Sc2MgCoC [P4/mmm]; DFT-r2SCAN; wavelength (dip in reflectance) 550 nm; reflectance (dip in reflectance) 46 %
trigonal cesium holmium tungsten oxide CsHoW₂O₈ [P3̄m1]; DFT-r2SCAN; electron density of states mass 2.4 m_e; effective density of conduction states at 300 K 9.4e+19 per cm³; distance to the next conduction band 0.00 eV; hole mass 4.4 m_e; hole density of states mass 11 m_e; effective density of valence states at 300 K 9.3e+20 per cm³